DFT results

- gaseous FeF2(CO)4⁺, sextet, cation of: tetracarbonyldifluoroiron: ωB97X-D3(BJ) (remark: a ground state's spin is unsure) Fe partial atomic charge (Hirshfeld) 0.57 e, per-atom F Hirshfeld charge -0.22 e, algebraically smallest Hirshfeld charge of an individual carbon monoxide ligand 0.20 e, most positive carbonyl ligand charge (Hirshfeld) 0.24 e, integrated spin density on the Fe atom (Hirshfeld partitioning) 4.14, spin population (Hirshfeld) of each fluorine atom 0.32
- Ta at the coincidence interface of Ru(0001) with TiN(001), one solute atom per 1.01 nm², matched at 16:11 surface cells, rotated by 4.3°, TiN strained by 3.1% and -0.2%: RPBE (remark: the same calculation in r2SCAN missed its lab check; an idealized interface, with no sites tried inside the TiN) Rice-Wang change in cleavage work per impurity atom (negative when embrittling), impurity left on the Ru side of the cleaved interface 0.17 eV
- bare Ru(0001), reaction Ru(chd)(CO)3 → Ru(chd)(CO)2* + CO* (Ru(chd)(CO)3 = tricarbonyl(1,3-cyclohexadiene)ruthenium) at a full inhibitor layer of acetylacetone (enol) (bound by Hacac → C5H7O2* + ½ H2; 2.5 per nm²), 1.57 nm² cell, gas at 10 Pa: transition-state theory on r2SCAN+rVV10 (remark: not checked against measurements; from a constrained structure, not a true saddle; the inhibitors move aside, over an unknown barrier; the top may be a constrained point on the way into the layer; with estimated vibrations) Arrhenius activation energy of the reaction from the adsorbed state at 250 °C 1.45 eV, base-10 logarithm of the Arrhenius A factor for reaction from the adsorbed precursor state in s⁻¹ at 250 °C 12.1, log10 of the rate constant from the adsorbed state in s⁻¹ at 250 °C -1.9, log10(k_−1/s⁻¹) for the reverse step at 250 °C -9.9, log10 of the reaction probability per surface collision at 250 °C -13.4
- β-Si3N4 (0001) surface without adsorbates, C atom (bonded to 3 H and N; 1.9 Å above the adsorbate-free surface's top heavy atom) of intact adsorbed SiMe3(NMe2), areal coverage of 0.67 per square nanometer: HSE06 ΔSCF on r2SCAN+rVV10 geometries (remark: not checked against measurements; the surface is metastable, as it has a lower form; at best metastable, as a reacted form is lower) shift in carbon 1s binding energy from its value for C bonded to 3 H and one N in N,N-dimethyltrimethylsilylamine vapour -0.18 eV
- Mo(110) with a terrace Cl coverage of 5.4 nm⁻², etch step *MoO2 + *Cl → MoO2Cl(g) (the Mo is an adatom, and takes Cl from the terrace), 1.12 nm² surface cell: r2SCAN+rVV10 (remark: not checked against measurements; the initial surface has a lower form; the product is barely a minimum) reaction energy with the products still adsorbed 0.05 eV
- gaseous Cu(acac)(NCMe), name: (acetonitrile)(acetylacetonato)copper: ωB97X-D3(BJ) zero-point energy 4.359 eV
- amorphous InGaZnO4, O vacancy (charge +1; the missing O was bonded to 2 In and 1 Ga; nearest metals Ga at 1.9 Å, In at 2.1 Å, In at 3.0 Å, Ga at 3.7 Å and Ga at 3.7 Å): HSE06 on r2SCAN geometries (remark: not checked against measurements; a learned potential made the glass; it may ionize in a larger cell; this form is never the stable one in HSE06) RMS field spread σB of the whole In, Ga and H EPR hyperfine pattern about its center of gravity 111.8 mT, overall ESR hyperfine broadening from In, Ga and H nuclei (standard deviation σ, single dominant nucleus excluded) 75.2 mT, participation ratio (PR) of the spin density as a fraction of a roughly 170-atom cell 0.036
- gas-phase dissociative electron attachment e⁻ + Si(OH)3(OMe) → Si(OH)3 + OCH3⁻: B2GP-PLYP-D3(BJ)//ωB97X-D3(BJ) (remark: not checked against measurements) 0 K thermochemical limit for the reaction 3.80 eV
- on Rh(211), the step Rh(CH3C(O)CHC(CH2)O)(a) → Rh(a) + CH3C(O)CHC(CH2)O(a): RPBE//rev-vdW-DF2 (remark: this method puts whole depositions too far uphill) ΔE_rxn (species adsorbed separately) 0.27 eV
- Si–Si bond rupture in aqueous medium with HF as the etching species (silicon represented by the cluster Si(OH)3–SiH3), explicit solvation by 3 further H2O, 1 mol dm⁻³ etchant, by an associative mechanism: ωB97M-V/C-PCM//B3LYP-D4 (remark: this method missed its lab check; the change with temperature is unreliable) log₁₀(k_TST/s⁻¹) per bond (80 °C, [etchant] = 1 M) -0.4
- SiCl3I* dissociation to SiCl2I* + Cl* on the CoSi(100) surface exposing both Co and Si: harmonic transition-state theory on RPBE//rev-vdW-DF2 (remark: DFT didn't follow the whole path) common logarithm of the rate constant of the back reaction in s⁻¹ per site, at 300 °C and unit coverages -1.5, log₁₀ of the surface reaction probability per collision from the gas phase at 300 °C -8.1
- Si(100)-(2×1) surface with every surface dimer terminated by one Cl per atom, etch step (*Ge)(*Si)SiCl2 + Cl2(g) → (*Si)SiCl3 + *GeCl (Cl2 breaking the Si-Ge back bond; once the site has reacted with 1 Cl2; Ge in place of one of the site's Si neighbours), 1.18 nm² surface cell: transition-state theory on RPBE//r2SCAN+rVV10 (remark: r2SCAN+rVV10 missed its lab check on barriers; a lower path may exist; includes the strain of a crowded layer) log10 of the gas-surface reaction rate per open site in s⁻¹ at 1 Torr and 25 °C, gas phase as the initial state -20.1, log10 of the gas-surface reaction rate per open site in s⁻¹ at 1 Torr and 250 °C, gas phase as the initial state -10.4, log10 of the gas-surface reaction rate per open site in s⁻¹ at 1 Torr and 600 °C, gas phase as the initial state -5.1
- corundum (Al2O3), fluorine-vacancy pair (F(O)–V(Al)), charge 0, spin 1, about C1 symmetry, nucleus: Al with 6 O at 1.85 to 1.99 Å, 1.86 Å from the atom with the most spin: PBEsol on HSE06 geometries (remark: the isotropic part lacks core polarization) ²⁷Al Fermi contact coupling A_iso -8.23 MHz, axial hyperfine coupling constant b of ²⁷Al with A∥ = a + 2b 0.51 MHz
- a-InZnO (In:Zn = 1:1), O atom (neighbours Zn at 1.92 Å (which has 4 O), Zn at 1.97 Å (4 O), In at 2.09 Å (5 O), Zn at 2.19 Å (5 O); 2.55 Å from the defect) at interstitial H (charge 0; as H on metal; nearest metals Zn at 1.7 Å, Zn at 1.8 Å, In at 2.4 Å, Zn at 3.2 Å and In at 3.3 Å): r2SCAN (remark: a learned potential made the glass; the structure isn't a minimum in HSE06; this form is never the stable one in HSE06) isotropic ¹⁷O hyperfine constant a_iso -22.1 MHz, principal ¹⁷O hyperfine coupling constant of smallest magnitude 2.9 MHz, principal value of A(¹⁷O) with the second-largest magnitude 3.4 MHz, principal ¹⁷O hyperfine coupling constant of largest magnitude -72.6 MHz
- hexafluorobutadiene adsorbed on hydroxylated hexagonal La2O3(0001), with 10.0 OH per nm², adsorbed without dissociation, 0.83/nm²: RPBE-D3//r2SCAN+rVV10 (remark: not checked against measurements; one of several forms of this termination; the surface is metastable, as it has a lower form; a bond of the surface opens) E_ads (negative for stable adsorption) -1.12 eV
- SiMe2(NMe2)2 adsorbed on α-quartz SiO2(0001) with 9.7 geminal silanols per nm², adsorbed without dissociation, 0.70/nm²: r2SCAN+rVV10 (remark: this method missed its lab check) E_ads (negative for stable adsorption) -0.78 eV
- hexagonal ILa (No. 194), r2SCAN-optimized geometry: r2SCAN (remark: the structure isn't fully relaxed; without dispersion, so weakly bound layers or chains may lie too far apart) average Fermi velocity 4.78 ×10⁵ m/s
- gas-phase reaction Hf(MeCp)2(CH3)2 + SiH3OH → Hf(OSiH3)(MeCp)2(CH3) + CH4, second reactant: a molecular model of a lone silanol, in its smallest model; surface modeled: silica: PW6B95-D3(BJ)//ωB97X-D3(BJ) (remark: not checked against measurements) activation enthalpy at 298 K relative to the separated reactants on the singlet surface 2.5 kJ/mol
- gas-phase ion-pair formation e⁻ + BMe3(NMe3) → BMe2(NMe3)⁺ + CH3⁻ + e⁻: r2SCAN-D4//ωB97X-D3(BJ) (remark: not checked against measurements) 0 K thermochemical limit for the reaction 8.13 eV
- GaN (wurtzite), Gd content 41.7% of cation sites, σ = 0, Ga28Gd20N48 SQS (one configuration), homogeneous P reversal, wurtzite → h-BN-like → inverted wurtzite: PBEsol c-axis spontaneous polarization, half the polarization change on switching 102.0 μC cm⁻²
- fluorinated monoclinic HfO2(-111), with 18.3 F per nm², ligand transfer F* + SiCl4 → Cl* + SiFCl3, which hands Cl to a top Hf atom (originally bonded to 5 F and 3 O; already with 1 Cl in place of as many F), 1.31 nm² cell: transition-state theory on rev-vdW-DF2//r2SCAN+rVV10 (remark: r2SCAN+rVV10 missed its lab check on barriers; a higher saddle may lie on the way; the products lie above the transition state; the starting surface has a lower form; the surface is metastable, as it has a lower form) log10 of the gas-surface reaction rate per open site in s⁻¹ at 1 Torr and 150 °C, gas phase as the initial state -12.5, log10 of the gas-surface reaction rate per open site in s⁻¹ at 1 Torr and 250 °C, gas phase as the initial state -10.0, log10 of the gas-surface reaction rate per open site in s⁻¹ at 1 Torr and 350 °C, gas phase as the initial state -8.4, log10 k_ads→TS (s⁻¹) at 150 °C, adsorbed state as reactant -5.1, log10 k_ads→TS (s⁻¹) at 250 °C, adsorbed state as reactant -2.0, log10 k_ads→TS (s⁻¹) at 350 °C, adsorbed state as reactant 0.0
- anion dissociation (ZrO2⁻ → ZrO⁻ + O, gas phase): ωB97M-V//ωB97X-D3(BJ) (remark: not checked against measurements) energy change on dissociation at 0 K 6.81 eV
- non-crystalline In–Ga–Zn oxide with [In]:[Ga]:[Zn] = 1:1:4, O atom (bonded to 1 In and 3 Zn; 3.32 Å from the defect) at an O vacancy (charge +2; the missing O was bonded to 1 In, 1 Ga and 1 Zn; nearest metals In at 2.3 Å, Zn at 2.5 Å, Ga at 2.7 Å, In at 3.4 Å and In at 3.5 Å): HSE06 on r2SCAN geometries (remark: such values missed their lab check; a learned potential made the glass; the sign means little, as η is near 1) ¹⁷O QCC (C_Q) 2.02 MHz
- CHCHCC bound to the (001) face of β-Mo2N terminated by both molybdenum and nitrogen: rev-vdW-DF2 net adsorbate charge (Bader partitioning of the electron density) -1.65 e, ΔΦ (after minus before adsorption) at one adsorbate per 1.08 nm² 0.05 eV, ω_max of the adsorbate (harmonic) 2987 cm^-1